Calculated properties

crystal; space group; theory; result
LiCuZnSi; F-43m; DFT (r2SCAN); energy of formation -0.10 eV/atom
Sr7Fe2O10; P-3m1; the learned potential PET-OMATPES, at its own relaxed structure and not DFT's; "volume in a learned potential, at its own relaxed structure 15.90 Å³ per atom; formation energy in a learned potential, at its own relaxed structures -2.583 eV per atom; energy above rivals in a learned potential, at its own relaxed structures 93 meV per atom"
tetragonal KCoO2; I-42d; DFT-PBEsol; energy of formation -1.24 eV/atom
cubic Lu2HgTe4; Fd-3m; r2SCAN+rVV10; "shear modulus 15 GPa; Young's modulus 40 GPa"
Cs2ZnCo2Se4; P42/nnm; r2SCAN+rVV10; "largest atomic moment 2.29 μB; magnetisation 0.00 T; lead of parallel spins over the best other order -102 meV per magnetic atom"
rhombohedral AgP3Se6; R3; optB86b-vdW; computed band gap 1.08 eV
tetragonal silver orthosilicate; I-4m2; hybrid DFT (HSE06); computed least direct gap 2.67 eV
orthorhombic lutetium oxychloride; Pmmn; optB86b-vdW; "computed excess of a free layer's least direct gap over its band gap 0.00 eV; depth of a free layer's highest filled level below the vacuum's 8.20 eV; step in the vacuum level across a free layer 0.00 eV; computed excess of a free layer's band gap over the crystal's 0.18 eV; net moment of a free layer 0 μB per nm²"
cubic La3Pt3Bi4; I-43d; DFT-PBE; "density 11.27 g/cm³; energy above competing phases 26 meV/atom; cohesive energy 4.85 eV/atom; states at Fermi level 0.84 per eV per atom"
triclinic Ag3F8; P-1; DFT (r2SCAN); "density 4.68 g/cm³; energy above competing phases 35 meV/atom; cohesive energy 2.61 eV/atom"
triclinic Mo3S4; P-1; DFT (r2SCAN); energy of formation -0.75 eV/atom
monoclinic Ga(OH)3; Cc; r2SCAN+U+rVV10; net moment 0.00 μB/atom